DFT results

Na6HSe2Cl in Fm-3m, cubic by r²SCAN+rVV10 → theoretical density 2.62 g/cm³, energy above the lowest-energy combination of other phases 139 meV atom⁻¹, cohesion energy 2.69 eV atom⁻¹
VOBrCl in C2 by r²SCAN+rVV10 → enthalpy of formation -1.82 eV atom⁻¹
K2MgPd2 intermetallic in P2_1/m, monoclinic by DFT (r2SCAN) → enthalpy of formation -0.29 eV atom⁻¹
cubic potassium cesium antimonide, temperature: 600, doping: 21 by DFT (r2SCAN) → m*_cond (n-type, n = 10²¹ cm⁻³, T = 600 K) 0.45 mₑ, Fermi surface complexity factor at an electron concentration of 10²¹ cm⁻³ and 600 K 3.3, n-type PF_max (best axis, 600 K, τ = 10 fs) 27.5 μW/(cm K²), hole conductivity effective mass at p = 10²¹ cm⁻³ and 600 K 1.51 mₑ, Fermi surface complexity factor at a hole concentration of 10²¹ cm⁻³ and 600 K 2.6, maximum p-type power factor along the best axis at 600 K (τ = 10 fs) 40.9 μW/(cm K²)